{"compound": "Mg2PtAu4 intermetallic", "space_group": "I4/mmm, tetragonal", "method": "r2SCAN", "spectral reflectance R(λ) at 450 nm [%]": 53, "spectral reflectance R(λ) at 550 nm [%]": 63, "spectral reflectance R(λ) at 633 nm [%]": 66, "spectral reflectance R(λ) at 650 nm [%]": 67}
{"compound": "rubidium samarium sulfide RbSmS2", "space_group": "R-3m, rhombohedral", "method": "r2SCAN+rVV10", "EFG tensor eigenvalue V_zz for Rb [×10²¹ V/m²]": -5.97, "η_Q(Rb)": 0.00, "magnitude of e²qQ/h at the Rb site [MHz]": 19.3, "frequency of the uppermost Rb NQR line [MHz]": 9.64, "EFG tensor eigenvalue V_zz for S [×10²¹ V/m²]": 0.015, "η_Q(S)": 0.00}